DFT results

With r2SCAN, we obtain for copper thiophosphate (Pmn2_1) an isochoric specific heat at 298 K of 0.504 J/(g K).
Calculations on Ba3(BO3)As (P6_3/mmc) with r2SCAN yield an isochoric specific heat at 298 K of 0.292 J/(g K).
Calculations on MgIrF6 (P312) with r2SCAN yield an isochoric specific heat at 298 K of 0.494 J/(g K).
With r2SCAN, we obtain for Ba2Y2CuPtO8 (Pnma) an isochoric specific heat at 298 K of 0.345 J/(g K).
With r2SCAN, we obtain for Li2ZrTeO6 (R3) an isochoric specific heat at 298 K of 0.561 J/(g K).
Calculations on FeOF (P42/m) with r2SCAN+U yield an isochoric specific heat at 298 K of 0.652 J/(g K).
With r2SCAN+rVV10, we obtain for strontium trisulfide (Aea2) an isochoric specific heat at 298 K of 0.492 J/(g K).
Calculations on ZnTaO3F (P-1) with r2SCAN yield an isochoric specific heat at 298 K of 0.372 J/(g K).
Calculations on MgMo2O4 (Fd-3m) with r2SCAN+U yield an isochoric specific heat at 298 K of 0.470 J/(g K).
With r2SCAN, we obtain for CaZn2Ti2O7 (Imm2) an isochoric specific heat at 298 K of 0.607 J/(g K).
With r2SCAN, we obtain for ZnScGaO4 (R3m) an isochoric specific heat at 298 K of 0.547 J/(g K).
Calculations on C6H6ClNO2 (P2_1/m) with r2SCAN+rVV10 yield an isochoric specific heat at 298 K of 0.979 J/(g K).
With r2SCAN+U, we obtain for CaVP2O7 (P-1) an isochoric specific heat at 298 K of 0.678 J/(g K).
With r2SCAN, we obtain for BaSr2Ca2F10 (I4/mmm) an isochoric specific heat at 298 K of 0.578 J/(g K).
With r2SCAN, we obtain for Cs2Mo3O9(SeO3) (P63) an isochoric specific heat at 298 K of 0.412 J/(g K).
Calculations on ZnGaON (Pmc2_1) with r2SCAN yield an isochoric specific heat at 298 K of 0.457 J/(g K).
Calculations on TbTaO4 (P2/c) with r2SCAN yield an isochoric specific heat at 298 K of 0.281 J/(g K).
Calculations on Tl2TcF6 (P-3m1) with r2SCAN yield an isochoric specific heat at 298 K of 0.317 J/(g K).
With r2SCAN+U, we obtain for BaDy2MnO5 (Pnma) an isochoric specific heat at 298 K of 0.318 J/(g K).
Calculations on CsAgO (I4/mmm) with r2SCAN+rVV10 yield an isochoric specific heat at 298 K of 0.264 J/(g K).
With r2SCAN, we obtain for KNaNbOF5 (P4/nmm) an isochoric specific heat at 298 K of 0.716 J/(g K).
With r2SCAN, we obtain for RbSeF5 (Pnma) an isochoric specific heat at 298 K of 0.575 J/(g K).
Calculations on Fr2TcCl6 (Fm-3m) with r2SCAN+rVV10 yield an isochoric specific heat at 298 K of 0.280 J/(g K).
Calculations on KNaPrTaO5 (P4/nmm) with r2SCAN yield an isochoric specific heat at 298 K of 0.392 J/(g K).
Calculations on LaAlTe3 (C2/m) with r2SCAN+rVV10 yield an isochoric specific heat at 298 K of 0.217 J/(g K).
With r2SCAN+rVV10, we obtain for C10H18N2O6Zn2 (P2_1/c) an isochoric specific heat at 298 K of 0.873 J/(g K).
With r2SCAN, we obtain for Ba(PF6)F (P-1) an isochoric specific heat at 298 K of 0.557 J/(g K).
With r2SCAN+rVV10, we obtain for La3YS6 (R-3) an isochoric specific heat at 298 K of 0.333 J/(g K).
Calculations on RbZrS2F (P2_1/m) with r2SCAN+rVV10 yield an isochoric specific heat at 298 K of 0.436 J/(g K).
With r2SCAN, we obtain for ZnTi(BO3)2 (P2_1/c) an isochoric specific heat at 298 K of 0.679 J/(g K).
With r2SCAN, we obtain for CaAgScF6 (P4_2nm) an isochoric specific heat at 298 K of 0.639 J/(g K).
With r2SCAN, we obtain for AgScCr2O8·2H2O (P-1) an isochoric specific heat at 298 K of 0.695 J/(g K).